Calculations on DyPt2Ge2 (P4/nmm) with r2SCAN meta-GGA yield a bulk modulus of 145 GPa.

With r2SCAN shifted to the HSE06 gap, we obtain for SrSiP2 (I-42d) a theoretical onset above band gap of 0.77 eV, an onset of direct absorption at 10 per μm of 3.23 eV, a direct absorption at 589 nm of 0.037 per μm and an efficiency of an ideal solar cell 0.5 μm thick by direct absorption of 8.7 %.

With r2SCAN meta-GGA, we obtain for TaSiAs (P4/nmm) a unscreened plasma energy of free electrons of 2.84 eV, a least unscreened plasma energy over polarisations of 2.70 eV, a lowest plasmon of 21.50 eV, a sunlight absorbed by an opaque piece of 52 %, a daylight through a 10 nm film of 22 % and a width of hyperbolic range of 0.00 eV.

With r2SCAN meta-GGA, we obtain for LaScAg2 (P4/mmm) a unscreened plasma energy of free electrons of 4.50 eV, a least unscreened plasma energy over polarisations of 3.62 eV, a lowest plasmon of 11.00 eV, a plasmonic quality −ε1/ε2 at 633 nm of 0.33, a sunlight absorbed by an opaque piece of 39 % and a daylight through a 10 nm film of 35 %.

With r2SCAN meta-GGA, we obtain for Sc3IrIn3Ge2 (P-62m) (remark: metallic, and in good metals electrons carry most of the heat) a bulk over shear modulus of 1.75, a longitudinal sound speed of 4.81 km/s, a transverse sound speed of 2.74 km/s, a mean sound speed of 3.04 km/s, a Debye temperature of 334 K and a minimum lattice thermal conductivity of 0.78 W/(m K).

Calculations on KCu2TcCl8 (P-1) with r2SCAN+U+rVV10 yield a largest spin moment within a sphere of 1.98 μB.

With r2SCAN meta-GGA, we obtain for ScMg2Pt (Cmcm) a mean Bader basin volume (Sc) of 13.9 Å³, a mean Bader basin volume (Mg) of 9.3 Å³ and a mean Bader basin volume (Pt) of 46.3 Å³.

Calculations on Rb2SrZn2O4 (C2/m) with HSE06 hybrid DFT yield a theoretical least direct gap of 3.32 eV and a theoretical band gap with spin-orbit coupling of 3.31 eV.